Calculated properties

With PBEsol, we obtain for the band of the symmetric Si-O stretch of O bonded to C and Si (mixed with the skeletal bend at Si bonded to C and three O; the higher in wavenumber of 2 such; one mode per cell) at the reacting site after the step O-H* + SiPh(OMe)3 → O-SiPh(OMe)2* + MeOH on hydroxylated α-Al₂O₃(0001) surface with 15.3 bridging OH groups per nm² (1.4 nm² cell) (remark: such values missed their lab check in r2SCAN+rVV10; the product may have lower forms) a ν̃_harm of 719 cm⁻¹.
Calculations on a Ti atom occupying a Hf lattice site next to the H interstitial (Ti(Hf)–Hᵢ) in polar orthorhombic hafnia (Pca2₁, orthorhombic) (charge 0, C1 symmetry, local vibrational mode: the 2nd highest of 3, a bend or wag of H across its bond to O) with PBEsol at r²SCAN's lattice yield a ν_harm of 845 cm⁻¹.
Calculations on a S atom occupying an O lattice site next to a Zn vacancy defect (SO–VZn) in zinc(II) oxide (charge -2, Cs symmetry, further mode above the host's phonon bands: the highest of 3, largest on an O with 3 Zn as neighbours) with r2SCAN yield a ν_harm of 650 cm⁻¹.
Calculations on the band of the wag of NH2 bonded to Hf and Si (mixed with the twist of NH2 bonded to Hf and Si; the higher in wavenumber of 2 such; one mode per cell) at the reacting site before the step N-HfCl2(NH2)* + NH3 → N-HfCl(NH2)2* + HCl (earlier: HfCl4 binds at N-H and loses Cl as HCl, then NH3 replaces the grafted group's Cl with NH2, releasing HCl) on (0001) surface of β-Si₃N₄ bearing 6.0 NH₂ and 6.0 NH per square nanometer (1.5 nm² cell) with r²SCAN+rVV10 (remark: such values missed their lab check in r2SCAN+rVV10) yield a ν̃_harm of 1017 cm⁻¹.
With r²SCAN+rVV10, we obtain for a gain peak (mostly the O-H stretch of OH bonded to Hf) in the infrared difference spectrum (after less before, reacting groups only, field normal to the surface, 20 cm-1 line width) of the step O-HfI3* + H2O → O-HfI2(OH)* + HI (earlier: HfI4 binds at O-H and loses I as HI) on α-cristobalite SiO2(101) with 4.9 single silanols per nm² (1.6 nm² cell) (remark: such values missed their lab check in r2SCAN+rVV10; the product may have lower forms) a ν̃_harm of 3807 cm⁻¹.
Calculations on a B atom occupying a Ga lattice site next to the Li interstitial (B(Ga)–Liᵢ) in gallium(III) nitride (charge +1, Cs symmetry, local vibrational mode: the 3rd highest of 9, in a phonon gap) with HSE06 at r²SCAN's lattice (remark: its lab check passed, but had no case like this) yield a ν_harm of 522 cm⁻¹.
With r2SCAN, we obtain for a C atom occupying a La lattice site (CLa) in hexagonal lanthana (P-3m1, trigonal) (charge +1, at a 4-fold site of O, 4-fold site of O and a 4-fold site of O, C1 symmetry, local vibrational mode: the 5th highest of 6, mostly of atoms other than the defect's C) (remark: its lab check passed, but had no case like this; the structure may be metastable in r2SCAN) a ν_harm of 661 cm⁻¹ and a harmonic LVM frequency (defect carbon as ¹³C instead of ¹²C) of 660 cm⁻¹.
With RPBE at r²SCAN's lattice, we obtain for a Ge vacancy defect next to the H interstitial (Vac(Ge)–Hᵢ) in rutile germania (charge -3, Cs symmetry, local vibrational mode: the 2nd highest of 2, a bend or wag of H across its bond to O) a ν_harm of 1185 cm⁻¹.